First-principles data

## pristine W(110) compared to a-SiO2 with a surface OH density of 4.1 per nm², initial uptake of bis(cyclopentadienyl)dimethylhafnium after the inhibitor aniline (100 Pa; a full layer wherever it stays), p_precursor = 10 Pa
transition-state theory on rev-vdW-DF2//r2SCAN+rVV10 (no better than guessing on published processes) results
remark: this method missed its lab check on sticking probabilities; first steps on ideal surfaces, not a film's selectivity; one patch of a glass that a learned potential made; the slab has a lower form; this approach missed its lab check on selectivity; uptake on W(110) is rough
log10[uptake rate on W(110) / uptake rate on SiO2] at 150 °C: -7.0
log10[uptake rate on W(110) / uptake rate on SiO2] at 250 °C: -7.1
log10[uptake rate on W(110) / uptake rate on SiO2] at 350 °C: -6.8